Computed values

According to PBEsol on rescaled r2SCAN geometries, N migration by the interstitial mechanism in Rh (space group Fm-3m) (remark: the same calculation in r2SCAN missed its lab check on diffusivities) has a migration barrier for 3D diffusion without ZPE correction of 1.42 eV and a migration energy Em for three-dimensional diffusion including r2SCAN ZPE of 1.42 eV. At the PBEsol on rescaled r2SCAN geometries level, Cl migration by the interstitial mechanism in W (space group Im-3m) (remark: not checked against measurements) shows a migration barrier for 3D diffusion without ZPE correction of 0.17 eV and a migration energy Em for three-dimensional diffusion including r2SCAN ZPE of 0.15 eV. At the PBEsol on rescaled r2SCAN geometries level, migration of the Cl interstitial in CuAl2 (space group I4/mcm, tetragonal) (remark: not checked against measurements) shows a migration barrier for 3D diffusion without ZPE correction of 1.62 eV and a migration energy Em for three-dimensional diffusion including r2SCAN ZPE of 1.61 eV.